Computed values

* trigonal TlGeSbCl6 (P312): r²SCAN electron effective mass m* 0.59 m0
* K2ThSb2 (P-3m1): MS1 electron effective mass m* 0.59 m0
* Cd2ICl5 (C2): HSE electron effective mass m* 1.33 m0
* cubic potassium hexafluorotantalate(V) (Fm-3m): SCAN (remark: doubtful) electron effective mass m* 7.61 m0
* triclinic ordered In0.5Ga0.5Te0.5S2.5 (P1): revTPSS (remark: doubtful) electron effective mass m* 1.18 m0
* CdTa2O6 (Imm2): AM05 (remark: doubtful) electron effective mass m* 0.74 m0
* orthorhombic ordered KLi2P0.5Sb0.5 (Pmm2): optPBE-vdW electron effective mass m* 0.27 m0
* cubic NbCoSi (F-43m): MS2 electron effective mass m* 0.24 m0
* monoclinic YBiS2Se (P2/m): r2SCAN+D3(BJ) electron effective mass m* 0.33 m0
* Ca3Mg3N4 (C2): r2SCAN+D4 electron effective mass m* 0.21 m0
* tetragonal ordered Mg0.5Hg0.5S (P-4m2): GGA-PBEsol electron effective mass m* 0.14 m0
* tetragonal yttrium selenide fluoride (P4/nmm): TASK electron effective mass m* 1.44 m0
* hexagonal Sr2CuAgP2 (P-6m2): SCAN (remark: doubtful: the gap is so narrow that the bands may be inverted) electron effective mass m* 0.70 m0
* trigonal LaYCN2O2 (P3m1): HISS+SOC electron effective mass m* 0.87 m0
* Cs2Mg2PBi (P4mm): GGA-PBEsol (remark: doubtful: two programs disagree under PBEsol) electron effective mass m* 0.20 m0
* tetragonal MgLu2SiO6 (I4/m): HSE electron effective mass m* 0.70 m0